Computed values

triclinic Al6Ga3InSc2P12 [P1] by LDA -> average nearest-neighbor distance around Sc (CN = 4) 2.493 Å
InSc2AlO6 [Cm] by PBE -> average nearest-neighbor distance around Sc (CN = 4) 2.037 Å
Sc2AlBP4 [Cm] by PBEsol -> average nearest-neighbor distance around Sc (CN = 4) 2.566 Å
monoclinic ScGaO3 [Cm] by PBEsol -> average nearest-neighbor distance around Sc (CN = 4) 2.026 Å